First-principles data

Calculations on the (10-10) surface of wurtzite GaN (P63mc) (11.2 Å film) with HSE06@PBE yield a computed min. direct gap of 2.659 eV. In the lab, bulk GaN (wurtzite, P63mc) shows a band gap of 3.44 eV (300 K).
Calculations on Mg2ZnCl6 (C2/m) with PBE+D3 yield a computed min. direct gap of 4.660 eV.
Calculations on the (112̄0) surface plane of AsIn₂P (P3m1) (6.3 Å thick film) with HSE06@PBE yield a computed min. direct gap of 1.942 eV.
Calculations on an isolated sheet of In₆SSe₂Te₃ (Cm) (N = 2 layers) with HSE06 yield a computed min. direct gap of 1.492 eV.
Calculations on the (010) surface of Cd2SiO4 (Pbam) (9.7 Å film) with HSE06+D4 yield a computed min. direct gap of 1.959 eV.
With LDA, we obtain for the (100) surface plane of NaHS (sodium hydrosulfide) (P2₁/m) (11.3 Å thick film) a computed min. direct gap of 3.008 eV.
Calculations on the (010) surface of Ga3AlAs4 (Cm) (9.9 Å film) with LDA yield a computed min. direct gap of 1.401 eV. Experimentally, Ga0.75Al0.25As (alloy, F-43m) has a band gap of 1.81 eV (film, 300 K, direct, reflectivity).
With PBE+D3(BJ), we obtain for an isolated sheet of Ge₂P₃Si (Cm) (N = 2 layers) a computed min. direct gap of 0.986 eV.